Simulation summary

r²SCAN run on NbCoSi (F-43m) finished: ρ_calc = 6.818 g/cc, avg. NN distance rNN = 2.423 Å, a-axis lattice constant = 5.596 Å, average nearest-neighbor distance at the 4-coordinate Nb site = 2.423 Å
MACE-MPA-0 (machine-learned potential) run on V6GaFe (Pm-3) finished: shear modulus (VRH average) = 65.98 GPa, modulus of elasticity (Hill average) = 169.4 GPa, c11 = 240.4 GPa, c12 = 75.33 GPa, c44 = 56.77 GPa, Hill-averaged Poisson ratio = 0.283
GW (G0W0@r2SCAN) run on Sn3S5Se (R3) finished: theoretical band-gap energy = 2.3 eV
GGA-PBEsol run on KAlTe2 (C2/c) finished: shear modulus (VRH average) = 6.68 GPa, modulus of elasticity (Hill average) = 17.32 GPa, Hill-averaged Poisson ratio = 0.296, longitudinal sound speed in the polycrystalline material = 2.480 km/s, S-wave velocity of the polycrystalline material = 1.334 km/s
GW (G0W0@r2SCAN) run on tetragonal YNbO4 (I41/a) finished: theoretical minimum direct energy gap = 6.018 eV; vs measured: YNbO4 (C2/c): band gap 4.1 eV
GGA-PBEsol run on Ni7Pd9 (I4/mmm) (remark: doubtful) finished: DOS near EF (about ±0.4 eV) = 1.500 states/eV per atom, spin polarization ratio near the Fermi energy = -53.52 %, highest spin magnetic moment among all atomic sites = 0.837 μB
MACE-MPA-0+D3(BJ) (machine-learned potential) run on C16H8Br2As2O2 (P21/c) (remark: doubtful: the cells may differ in a second way, such as a distortion that only some of them made, so their differences needn't come from the stated change) finished: shear modulus (VRH average) = 5.83 GPa, modulus of elasticity (Hill average) = 15.69 GPa
HSE run on NiAs-type MgTe (P63/mmc), uniaxially strained by +1% along [11-20] finished: electron effective mass m* = 0.27 mₑ
r²SCAN run on AgNiS2 (P63/mmc) finished: volume = 18 A^3/atom
AM05 run on TiIr (Pm-3m) finished: DOS near EF (about ±0.2 eV) = 1.697 states/eV per atom
r2SCAN-L run on Nb2Ga3 (P-1) finished: E_f = -0.2 eV per atom
SOGGA run on Mn4CoPd15 (P4/mmm) finished: DOS near EF (about ±0.4 eV) = 1.058 states/eV per atom, spin polarization ratio near the Fermi energy = -4.84 %, highest spin magnetic moment among all atomic sites = 3.844 μB